First-principles data

chromium (space group Im-3m), (111) face, 11.4 Å film by WC => work function 4.18 eV [experimental value: Cr (α, bcc, Im-3m): work function 4.5 eV]
HfGeO4 (space group I-4m2) by PBE => calculated band gap 2.77 eV
SrAl4 (space group I4/mmm), N_i[0] center, 25-atom cell by WC => density of states within about 0.4 eV of the Fermi level 0.267 states/eV per atom
nickel monosilicide, slab cut parallel to the (100) plane, about 8 Å thick, with Al for the outermost Si by PBEsol => density of states within about 0.2 eV of the Fermi level 0.540 states/eV per atom
HfZrSi2O8 (space group I-4), V_Si[0] center (site 2 of 2), 24-atom cell, from the pure elements by PBE (remark: doubtful: it includes the strain energy of another functional's geometry) => formation energy 13.43 eV
ScNbP2Br2 (space group Pm), two-dimensional structure, 3 layers by PBE+D3(BJ) (remark: doubtful) => electron affinity 4.84 eV
ruthenium, (10-10) face, 9.4 Å film by LDA => density of states within about 0.2 eV of the Fermi level 1.298 states/eV per atom
Mg4PBr5 (space group P-62m), (10-10) face, 20.4 Å film by PBE => electron affinity 3.49 eV
ordered Sc0.5In0.5N (space group C2/m), (010) face, 6.5 Å film by PBE => surface energy 1.85 J/m²
BeGeAs2 (space group R3m) by PBE (remark: without LO-TO splitting) => highest zone-center phonon frequency 508 cm⁻¹
TiMoCo (space group Ima2), Pt_Co center, 1 in 8 by LDA => density of states within about 0.4 eV of the Fermi level 1.065 states/eV per atom
ordered Ge0.75Si0.25 (space group C2/m), (100) face, 6.5 Å film, hydrogen-capped by r2SCAN => ionization potential 4.80 eV
VCo3N (space group P4/mmm) by HSE06 => net magnetic moment 1.16 μB per atom
KCrP2S7 (space group C2), S_i[0] center, 33-atom cell by PBE => largest shift of a host atom 1.292 Å
actinium, slab cut parallel to the (110) plane, about 10 Å thick by r2SCAN => density of states within about 0.2 eV of the Fermi level 1.602 states/eV per atom
TaMo (space group R-3m), Mo_Ta[0] center (next to 2 Mo and 6 Ta), 32-atom cell by r2SCAN+rVV10 => density of states within about 0.4 eV of the Fermi level 0.716 states/eV per atom
cubic sodium sulfide, (110) face, 13.9 Å film by HSE06@PBE => calculated band gap 3.16 eV
BAlAsSb (space group R3m), (11-20) face, 3.9 Å film by PBE => electron affinity 4.00 eV
ordered BaSe0.75S1.25 (space group P1) by LDA => bulk modulus 43 GPa
VW4Ge3Si7 (space group Cm) by MS2 (remark: doubtful: the average over energy may be far from the value at the Fermi level itself, and can even change the other way) => density of states within about 0.4 eV of the Fermi level 0.235 states/eV per atom
GeAlAsSe (space group P4/mmm), (110) face, 13.7 Å film by PBE => mean distance to the nearest neighbour 2.638 Å, distance between the film's outermost nuclei 11.13 Å, shortest distance between two atoms 2.531 Å
alpha-tin selenide (space group Pnma), two-dimensional structure, 4 layers by LDA => hole mass (harmonic mean over directions) 0.254 m_e
Al3AsSb2 (space group Imm2), (010) surface, 19.1 Å film by rSCAN => calculated smallest direct gap 1.334 eV
ordered Mg0.5Zn0.5O (space group R-3m), N_O center, 1 in 14 by LAK => net spin moment of the cell 1 μB, largest spin moment on one atom 0.445 μB
epsilon-indium sulfide, (0001) face, 11.6 Å film by HSE06@PBE => calculated band gap 1.71 eV [experimental value: bulk In2S3 (β, I41/amd): band gap 2.0 eV (direct)]
WMoS3Se (space group P3m1), W_Mo[0] center, 24-atom cell by rev-vdW-DF2 => mean outward shift of the defect site's first shell of neighbours 0.002 Å, largest shift of a host atom 0.005 Å
GaAl2As3 (space group C2/m), As_Ga[0] center, 30-atom cell, from the pure elements by PBEsol => formation energy 0.37 eV
PbGe3 (space group Cmcm) by HSEsol => calculated band gap 0.00 eV
AlZn3 (space group P63/mmc) by SevenNet-0 (machine-learned potential) => bulk modulus 58 GPa
Ti3TaNb2C6 (space group P2/m) by AM05 (remark: doubtful: it includes the strain energy of another functional's geometry) => energy of mixing from TiTaC2 and TiNbC2 in the P2/m structure 0.364 meV/atom
ordered Hg0.25Zn0.75S (space group P3m1), (11-20) face, 3.9 Å film by HSE06@PBE => calculated smallest direct gap 3.607 eV
AsP3 (space group R-3m) by LDA => density of states within about 0.4 eV of the Fermi level 0.172 states/eV per atom, energy of mixing from As and P in the R-3m structure 40.85 meV/atom, Poisson's ratio (Hill average) 0.180